Within r²SCAN, ZrGeAs (space group Pnma) is found to have a Zr 4d PDOS at EF (states/eV/Zr atom) of 0.69, a Ge 4s PDOS at EF (states/eV/Ge atom) of 0.046, a Ge 4p PDOS at EF (states/eV/Ge atom) of 0.34, an As 4s PDOS at EF (states/eV/As atom) of 0.023 and an As 4p PDOS at EF (states/eV/As atom) of 0.30.
Ra2MgF6 (space group I4/mmm) was studied in r²SCAN, where its ⟨q_Bader⟩(Ra) equals 1.75 e, its ⟨q_Bader⟩(Mg) equals 1.79 e and its ⟨q_Bader⟩(F) equals -0.88 e.
Within r²SCAN, Ba3Cu2O5 (space group #71) is found to have an effective hole mass parallel to b of 0.33 mₑ, a mh* (∥ c) of 16 mₑ and a hole effective mass along a of 26 mₑ.
AlNbCl8 (space group Cmcm) was studied in r2SCAN+rVV10 shifted to the HSE06 gap, where its real part of the refractive index for E ∥ a at 589 nm equals 1.99, its refractive index for 589 nm light polarised parallel to the b-axis equals 1.93 and its nc(589 nm) equals 2.07.